Simulation summary

Ba2IrMnO6 (space group I4/mmm) was studied in PBE+U, where its max. atomic spin moment m<sub>s</sub> equals 4.540 μ_B.